Simulation summary

Q: What does r²SCAN give for beryllium dissolved at low concentration in TiV2C [Cmcm]?
A: The solution energy of Be on the C site is 0.62 eV, the enthalpy of solution of Be substituting for C at the solubility limit is 0.99 eV and the volume change per Be atom substituting for C is 6.2 Å3.

Task: estimate the r²SCAN result for beryllium dissolved at low concentration in Ti5Al2C3 MAX phase.
Answer: solution energy of Be on the C site 2.38 eV, enthalpy of solution of Be substituting for C at the solubility limit 2.63 eV and volume change per Be atom substituting for C 6.0 Å3